DFT results

Sn7Ge4Si [P3m1] (+0.8% biaxial strain in the (0001) plane) was studied in DFT (r2SCAN), where its DOS near E<sub>F</sub> (about ±0.4 eV) equals 0.092 states/eV per atom, its strain energy per atom equals 1.311 meV/atom and its average in-plane stress (σ<sub>xx</sub> + σ<sub>yy</sub>)/2 (tensile > 0) equals 0.860 GPa. Within DFT (r2SCAN), YBS<sub>3</sub> [C2/m] (biaxially strained by +0.75% in the (001) plane) is found to have a strain energy per atom of 0.887 meV/atom and an average in-plane stress (σ<sub>xx</sub> + σ<sub>yy</sub>)/2 (tensile > 0) of 1.034 GPa. Within BEEF-vdW, Fe<sub>6</sub>ZnGe (iron zinc germanide) [P4/mmm] is found to have a DOS near E<sub>F</sub> (about ±0.2 eV) of 0.475 states/eV per atom, a spin polarization P close to the Fermi level of -48.07 % and a largest on-site spin moment of 2.498 Bohr magnetons. InAlGa2O6 [Cm] was studied in DFT (r2SCAN), where its calculated energy gap equals 2.95 eV.